{"formula": "the reaction HfHNF* → HfHN* + F* on Hf/N-terminated HfN(100)", "xc": "harmonic transition-state theory on rev-vdW-DF2", "remark": "this method missed its lab check on barriers", "base-10 logarithm of the forward reaction rate constant in s⁻¹ at 200 °C": 0.1, "base-10 logarithm of the forward reaction rate constant in s⁻¹ at 300 °C": 2.3, "base-10 logarithm of the forward reaction rate constant in s⁻¹ at 400 °C": 3.9, "log10 of the site-normalized backward rate constant in s⁻¹ at unit coverages, 300 °C": 6.5}
{"formula": "SiI₂OC(CH₃)(CHC(CH₃)(O))* → acac* + SiI₂* on Co/Si-terminated CoSi₂(110)", "case": "acac: acetylacetonate", "xc": "harmonic transition-state theory on RPBE//rev-vdW-DF2", "base-10 logarithm of the forward reaction rate constant in s⁻¹ at 200 °C": 8.0, "base-10 logarithm of the forward reaction rate constant in s⁻¹ at 300 °C": 8.8, "base-10 logarithm of the forward reaction rate constant in s⁻¹ at 400 °C": 9.3}